thermal ALD of CoSi on Co/Si-terminated CoSi(100) from Co(Me-amd)2, then SiH4, then H2, doses: 10 Pa for 2 s then 100 Pa for 10 s then 100 Pa for 10 s, with 5 s purges, Me-amd: N,N'-dimethylacetamidinate
functional: a mean-field microkinetic model on r²SCAN+rVV10//rev-vdW-DF2 (worse than guessing on published processes)
remark: this model missed its lab check; growth from the precursor alone may be false; the precursor already loosens a ligand as it lands; the model has no sink for the precursor's carbon, so any that stays limits growth; the precursor may be bound too weakly, as this method favours another spin; the slab's lower magnetic state isn't used; self-limited growth, off the film's composition, with solid Si3N4 favoured; not yet steady
net Co growth per cycle (100 °C): 0.27 atoms/nm²
net Si growth per cycle (100 °C): 0.54 atoms/nm²